Simulation summary

| formula | space group | case | theory | remark | result |
|---|---|---|---|---|---|
| NbPd2Al3(101) slab | P4/mmm | 5.6 Å thick layer | r²SCAN | doubtful | near-Fermi-level density of states (DOS, window half-width ≈ 0.2 eV) 0.551 states/eV per atom |
| VTa2NbC4 | R3m | - | r²SCAN | - | near-Fermi-level density of states (DOS, window half-width ≈ 0.2 eV) 0.381 states/eV per atom |
| MnPt2Al4(0001) slab | R-3m | 13.5 Å thick layer | GGA-PBEsol | - | near-Fermi-level density of states (DOS, window half-width ≈ 0.2 eV) 0.594 states/eV per atom; spin polarization near the Fermi level -74.38 %; largest atomic spin magnetic moment 2.172 μB |
| fcc Pd(111) slab | - | 8.9 Å thick layer | GGA-PBEsol | - | near-Fermi-level density of states (DOS, window half-width ≈ 0.2 eV) 2.353 states/eV per atom |
| InAuNiSn | C2/m | (010) surface, 8.3 Å film | HSE | - | near-Fermi-level density of states (DOS, window half-width ≈ 0.2 eV) 0.442 states/eV per atom |
| Y2Ir3Ga(10-10) slab | P6_3/mmc | 9.5 Å thick layer | HISS | - | near-Fermi-level density of states (DOS, window half-width ≈ 0.2 eV) 0.444 states/eV per atom |
| RhGa4 | P-42_1c | - | HSE | - | near-Fermi-level density of states (DOS, window half-width ≈ 0.2 eV) 0.213 states/eV per atom |
| MoCoNi2Si5 | I-4m2 | - | DFT-LDA | - | near-Fermi-level density of states (DOS, window half-width ≈ 0.2 eV) 0.429 states/eV per atom |